Computed values

DFT (PBEsol) gives ordered CuGa$_{0.5}$Al$_{0.5}$O$_{2}$ (P$\bar{3}$m1, no. 164) a shear modulus (Hill average) of 70.69 GPa, a Young's modulus (Hill average) of 186.8 GPa, an elastic constant C11 of 267.9 GPa, an elastic constant C12 of 82.59 GPa and an elastic constant C13 of 102.4 GPa. MACE-MPA-0 (machine-learned potential) gives Zr4TiIn (P4/mmm) a shear modulus (Hill average) of 31.27 GPa, a Young's modulus (Hill average) of 84.96 GPa, an elastic constant C11 of 146.5 GPa, an elastic constant C12 of 59.38 GPa, an elastic constant C13 of 93.78 GPa and an elastic constant C33 of 114.8 GPa. PET-OMAD-S (machine-learned potential) gives Zn2Sn2Sb3P (C2) a shear modulus (Hill average) of 22.82 GPa, a Young's modulus (Hill average) of 59.42 GPa, a highest zone-centre vibration of the computed cell of 320.0 cm⁻¹, an energy of mixing from ZnSnP2 and ZnSnSb2 in the I-42d structure of 16.11 meV/atom, a Poisson's ratio (Hill average) of 0.302 and a longitudinal speed of sound in a polycrystal of 3.796 km/s. PET-OMAD-S (machine-learned potential) gives AuInSn (P4$_{2}$/mmc, no. 131) a shear modulus (Hill average) of 7.71 GPa, a Young's modulus (Hill average) of 22.26 GPa, an energy relative to the F-43m structure of 0.21 meV/atom, a Poisson's ratio (Hill average) of 0.444, a longitudinal speed of sound in a polycrystal of 2.778 km/s and a transverse speed of sound in a polycrystal of 0.881 km/s.